DFT results

According to r2SCAN+rVV10, a shorted capacitor of polar (Pca21) Hf0.5Zr0.5O2 (001) between Mo(110) electrodes (8 cation planes thick, ordered alloy, bcc Mo strained to fit the film, abrupt single-domain model, polarization counted from cubic fluorite, polarized from bottom to top, with one O vacancy between cation planes 4 and 5 from the bottom, on a site that is threefold in the bulk, one per 79 Å², neutral cell, planes counted from the interface that the polarization points away from) (remark: not checked against measurements) has a band shift due to the defect at cation plane 1, relative to EF of 0.00 eV, a band shift due to the defect at cation plane 2, relative to EF of -0.01 eV, a band shift due to the defect at cation plane 3, relative to EF of 0.00 eV, a band shift due to the defect at cation plane 4, relative to EF of -0.01 eV, a band shift due to the defect at cation plane 5, relative to EF of 0.03 eV and a band shift due to the defect at cation plane 6, relative to EF of 0.01 eV. According to r2SCAN+rVV10, an orthorhombic (Pca2_1) Hf0.5Zr0.5O2(111) ferroelectric capacitor with Ru(0001) electrodes at zero bias (6 cation planes thick, ordered alloy, hcp Ru strained to fit the film, abrupt single-domain model, polarization counted from cubic fluorite, polarized from bottom to top, with one O vacancy just above cation plane 5 from the bottom (by its place in the cubic fluorite), on a site that is fourfold in the bulk, one per 45 Å², neutral cell, planes counted from the interface that the polarization points away from) (remark: not checked against measurements) has a band shift due to the defect at cation plane 1, relative to EF of -0.09 eV, a band shift due to the defect at cation plane 2, relative to EF of -0.26 eV, a band shift due to the defect at cation plane 3, relative to EF of -0.46 eV, a band shift due to the defect at cation plane 4, relative to EF of -0.70 eV, a band shift due to the defect at cation plane 5, relative to EF of -0.50 eV and a band shift due to the defect at cation plane 6, relative to EF of -0.13 eV. At the r2SCAN+rVV10 level, the short-circuited TiN(111)/Pca2_1-Hf0.5Zr0.5O2(001)/TiN(111) heterostructure with each electrode terminated by its Ti plane (8 cation planes thick, ordered alloy, rock-salt TiN strained to fit the film, abrupt single-domain model, polarization counted from cubic fluorite, polarized from bottom to top, with one O vacancy between cation planes 3 and 4 from the bottom, on a site that is threefold in the bulk, one per 79 Å², neutral cell, planes counted from the interface that the polarization points away from) (remark: not checked against measurements; the film became distorted at an interface) shows a band shift due to the defect at cation plane 1, relative to EF of 0.00 eV, a band shift due to the defect at cation plane 2, relative to EF of 0.00 eV, a band shift due to the defect at cation plane 3, relative to EF of 0.02 eV, a band shift due to the defect at cation plane 4, relative to EF of 0.06 eV, a band shift due to the defect at cation plane 5, relative to EF of 0.03 eV and a band shift due to the defect at cation plane 6, relative to EF of 0.00 eV.